- CuNaSe (P6_3/mmc), (11-24) surface: the study of adsorption in HSE06 (starting from r2SCAN's structures) HSE06 adsorption energy of CO -0.52 eV
- B12Hf8ScSn3 (P-3m1), (0001) surface: the study of adsorption in HSE06 (starting from r2SCAN's structures) HSE06 adsorption energy of CO -0.73 eV
- Ba2O5Pt2 (P2_1/m), (011) surface: the study of adsorption in HSE06 (starting from r2SCAN+U's structures) HSE06 adsorption energy of CO -1.76 eV, HSE06 adsorption energy of H2O -0.87 eV, CO adsorption energy minus H2O adsorption energy with the HSE06 hybrid functional -0.89 eV
- Te2Zn (P-42_1m), (100) surface, slab: large: the study of adsorption in HSE06 (starting from r2SCAN+rVV10's structures) HSE06 adsorption energy of CO -0.26 eV
- As4BeSi2Zn (I-4), (100) surface: the study of adsorption in HSE06 (starting from r2SCAN's structures) HSE06 adsorption energy of CO -0.59 eV
- NNd3S3 (Pnma), (100) surface: the study of adsorption in HSE06 (starting from r2SCAN's structures) HSE06 adsorption energy of CO -0.29 eV
- NaAg2AlF6 (P21/c), (001) surface, slab: large: the study of adsorption in HSE06 (starting from r2SCAN+rVV10's structures) HSE06 adsorption energy of CO -0.61 eV
- NO2SmTi (Pc), (010) surface: the study of adsorption in HSE06 (starting from r2SCAN's structures) HSE06 adsorption energy of CO -1.01 eV
- AgCuS4SiZn (Pc), (010) surface: the study of adsorption in HSE06 (starting from r2SCAN's structures) HSE06 adsorption energy of CO -0.49 eV
- Ge2Hf2NiPS (P-3m1), (0001) surface: the study of adsorption in HSE06 (starting from r2SCAN's structures) HSE06 adsorption energy of CO 0.01 eV
- Ag2BaO4Si (I222), (010) surface, slab: large: the study of adsorption in HSE06 (starting from r2SCAN's structures) HSE06 adsorption energy of CO -0.55 eV
- barium digermanate (BaGe2O5) (Cmce), (001) surface: the study of adsorption in HSE06 (starting from r2SCAN's structures) HSE06 adsorption energy of CO -0.12 eV